Calculated properties

Q: What does DFT (PBEsol) give for the band of the antisymmetric C-H stretch of CH3 bonded to N (4 modes per cell) at the reacting site after the step O-H* + O-Hf(NEtMe)3* → (O)2Hf(NEtMe)2* + HNEtMe (earlier: Hf(NEtMe)4 binds at O-H and loses NEtMe as HNEtMe) on amorphous SiO2 with 4.1 OH per nm² (1.5 nm² cell) (remark: one small patch, and a learned potential made the glass; the product may have lower forms)?
A: The mean bond distance of the stretching bonds is 1.109 Å.